Si–Si bond cleavage in the silicon cluster model SiH<sub>2</sub>(OH)-SiH<sub>3</sub> by HF<sub>2</sub>⁻ in the presence of NH<sub>4</sub>⁺ in aqueous solution, associative reaction path, 1 M etchant as a preformed complex, 3 added explicit waters / r²SCAN-D4/SMD//B3LYP-D4 (remark: this method missed its lab check; in ωB97M-V/SMD it lies below a neighboring minimum, so is no barrier from that side) / Gibbs energy of the fourth transition state relative to the separated reactants (H transfer, 25 °C): 41.3 kJ/mol
the aqueous cleavage of the Si-N bond of Si(NH2)2F-N(SiH3)2 (a cluster model of silicon nitride) by H2PO4⁻, 3 further explicit waters, etchant at 1 mol/L, associative path / LC-ωPBE-D3(BJ)/SMD//B3LYP-D4 (remark: this method missed its lab check; in ωB97M-V/SMD it lies below a neighboring minimum, so is no barrier from that side) / Gibbs energy of the fourth transition state relative to the separated reactants (H transfer, 25 °C): -37.6 kJ/mol
Si–N bond cleavage by H<sub>3</sub>PO<sub>4</sub> together with H<sub>3</sub>O⁺ in the silicon nitride cluster model Si(NH<sub>2</sub>)<sub>2</sub>(OH)-NHSiH<sub>3</sub> in aqueous solution, associative reaction path, 1 M etchant as a preformed complex, 3 added explicit waters / PBE0-D3(BJ)/SMD//B3LYP-D4 (remark: this method missed its lab check; no saddle was found, so a constrained structure stands in for it) / Gibbs energy of the fourth transition state relative to the separated reactants (Si-N breaks, 25 °C): -42.5 kJ/mol
the aqueous cleavage of the Si-O bond of Si(OH)2F-OSiH3 (a cluster model of SiO2) by water, 4 further explicit waters, in pure water, associative path / r²SCAN-D4/SMD//B3LYP-D4 (remark: this method missed its lab check) / Gibbs energy of the fourth transition state relative to the separated reactants (Si-O breaks, 25 °C): 49.1 kJ/mol / Gibbs energy of the product complex relative to the separated reactants (25 °C): 16.8 kJ/mol
the aqueous cleavage of the Si-N bond of Si(SiH3)2(NH2)-NHSiH3 (a cluster model of silicon-rich nitride) by OH⁻, 3 further explicit waters, etchant at 1 mol/L, associative path / PBE0-D3(BJ)/SMD//B3LYP-D4 (remark: this method missed its lab check; in ωB97M-V/SMD it lies below a neighboring minimum, so is no barrier from that side) / Gibbs energy of the fourth transition state relative to the separated reactants (H transfer, 25 °C): 40.1 kJ/mol
Si-Ge bond breaking by HF<sub>2</sub>⁻(aq) in SiGe modeled as a SiH<sub>2</sub>(GeH<sub>3</sub>)-GeH<sub>3</sub> cluster, associative attack at 1 molar etchant, with 6 more water molecules included explicitly / ωB97M-V/SMD//B3LYP-D4 (remark: this method missed its lab check; in ωB97M-V/SMD it lies below a neighboring minimum, so is no barrier from that side) / Gibbs energy of the fourth transition state relative to the separated reactants (H transfer, 25 °C): 65.7 kJ/mol
the aqueous cleavage of the Si-C bond of SiF3-CH2SiH3 (a cluster model of SiC or SiCO) by NH2O⁻, 3 further explicit waters, etchant at 1 mol/L, associative path / r²SCAN-D4/SMD//B3LYP-D4 (remark: this method missed its lab check) / Gibbs energy of the fourth transition state relative to the separated reactants (H transfer, 25 °C): 61.4 kJ/mol / Gibbs energy of the fourth intermediate relative to the separated reactants (adduct, 25 °C): -26.0 kJ/mol / Gibbs energy of the fifth transition state relative to the separated reactants (Si-C breaks and H transfer, 25 °C): 34.9 kJ/mol / Gibbs energy of the product complex relative to the separated reactants (25 °C): -135.7 kJ/mol